Simulation summary

formula; space group; case; functional; remark; surface energy per unit area [J m-2]
Hf4RhPd; Cmmm; (100) surface, 4.6 Å film; hybrid DFT (HSE06); doubtful: it includes the strain energy of another functional's geometry; 1.87
Rb2TeAt6; I4/m; (101) surface, 6.7 Å film; PET-MAD-S 1.6+D3(BJ) (machine-learned potential); doubtful; 0.13
MgHfIr2; Fm-3m; (110) surface, 8.9 Å film; MS1; doubtful: it includes the strain energy of another functional's geometry; 2.28
(11-20) CaZnAsH surface; R-3m; d_slab = 10.2 Å; hybrid DFT (HSE06); -; 0.68
(10-10) hexagonal UPt3 surface; -; d_slab = 9.8 Å; HISS; doubtful: it includes the strain energy of another functional's geometry; 1.15
PdIn2; Fm-3m; (111) surface, 7.3 Å film; DFT-LDA; doubtful: it includes the strain energy of another functional's geometry; 0.92
Ba2GeNAs; P21/m; (010) surface, 4.2 Å film; hybrid DFT (HSE06); -; 0.35
(11-20) SrCu2Se2 surface; P-3m1; d_slab = 6.2 Å; N12; doubtful: it includes the strain energy of another functional's geometry; 0.30
(010) CdGa4Bi4S surface; R3m; d_slab = 6.6 Å; DFT (r2SCAN); -; 0.38
ReFeP; Pnma; (010) surface, 5.6 Å film; PET-OMat-S (machine-learned potential); -; 2.62
(100) Hf2Ga2Al surface; Fdd2; d_slab = 4.7 Å; HSE03; doubtful: it includes the strain energy of another functional's geometry; 1.72
(110) IrCo2Ga surface; F-43m; d_slab = 8.2 Å; vdW-DF; doubtful: it includes the strain energy of another functional's geometry; 1.58
(100) BaPt2Al2 surface; P4/nmm; d_slab = 8.9 Å; HSE03+SOC; doubtful: it includes the strain energy of another functional's geometry; 0.83
(100) InGaSSe surface; Pmn2_1; d_slab = 9.7 Å; DFT (r2SCAN); -; 0.57
WNi2Cu; P4/mmm; (110) surface, 7.5 Å film; WC; doubtful: it includes the strain energy of another functional's geometry; 2.71
(100) BaAuGe2 surface; Cmcm; d_slab = 11.8 Å; DFT (PBEsol); -; 0.82
(100) LiRaAgAs2 surface; I-4m2; d_slab = 6.9 Å; HISS; doubtful: it includes the strain energy of another functional's geometry; 0.74
Na2CN2; C2/m; (010) surface, 9.9 Å film; DFT (PBEsol); -; 0.31
Ti2V2Ir; I4/mmm; (101) surface, 11.9 Å film; DFT (PBEsol); -; 2.73
(110) Mo3GeSi5 surface; Imm2; d_slab = 12.2 Å; DFT (r2SCAN); -; 2.50
(001) Hf2CuSi4 surface; Cmcm; d_slab = 5.5 Å; DFT-LDA; doubtful: it includes the strain energy of another functional's geometry; 2.30
(10-10) Y2Fe3Al surface; P6_3/mmc; d_slab = 4.5 Å; hybrid DFT (HSE06); doubtful: it includes the strain energy of another functional's geometry; 1.06
(110) TaPt8 surface; I4/mmm; d_slab = 5.9 Å; EAM (force field); -; 1.94
(100) Sc5CN4 surface; I4/m; d_slab = 10.7 Å; hybrid DFT (HSE06); doubtful: it includes the strain energy of another functional's geometry; 1.86